r2SCAN meta-GGA run on Ba2CuGa7 [No. 35], indium at the gallium position (site 2 of 5), site fraction 1/21 (remark: doubtful) finished: average DOS within approximately ±0.4 eV of the Fermi level = 0.331 states/eV per atom
optB88-vdW run on SrWO4(110) [No. 36], film 11.2 angstroms in thickness (remark: doubtful: it includes the strain energy of another functional's geometry) finished: surface energy per unit area = 0.8 J m⁻²
DFT (PBEsol) run on Cs2Li2ThSe4 [No. 12], neutral lithium vacancy, 27-atom simulation cell (remark: doubtful: the moment doesn't fit the electron count, so bands are partly filled on this k-mesh) finished: net spin magnetic moment per cell = 0.566 μ_B, maximum site-projected spin moment = 0.086 μ_B
PET-OMat-S (machine-learned potential) run on Ca2HfPt4Ga3 [P-4m2], neutral Hf interstitial, 30-atom cell, from the pure elements finished: formation energy E_f = 2.4 eV
DFT (PBEsol) run on In4GeS3 [No. 59], tin at the germanium position, site fraction 1/4 finished: average DOS within approximately ±0.4 eV of the Fermi level = 0.231 states/eV per atom
SOGGA run on Au8ZnAl2(100) [No. 2], film 9.0 angstroms in thickness (remark: doubtful: the cells may differ in a second way, such as a distortion that only some of them made, so their differences needn't come from the stated change) finished: average DOS within approximately ±0.2 eV of the Fermi level = 0.289 states/eV per atom
DFT-LDA run on Ca2Zn3Ge(010) [No. 26], film 7.7 angstroms in thickness (remark: doubtful) finished: average DOS within approximately ±0.2 eV of the Fermi level = 0.543 states/eV per atom
DFT (PBEsol) run on La3AgO6(110) [No. 10], film 12.7 angstroms in thickness finished: surface energy per unit area = 0.7 J m⁻²
r2SCAN+SOC run on WSnF5 [C2/c] finished: formation energy per atom = -2.1 eV per atom
r2SCAN meta-GGA run on Sr4S3(10-11) [No. 166], film 7.3 angstroms in thickness finished: work function = 3.3 eV
DFT-LDA run on Ca3Ni2Ga3 [No. 2] finished: average DOS within approximately ±0.4 eV of the Fermi level = 0.524 states/eV per atom
r2SCAN meta-GGA run on YSc2Al2N5 [No. 12] finished: conduction-band effective mass = 0.41 m0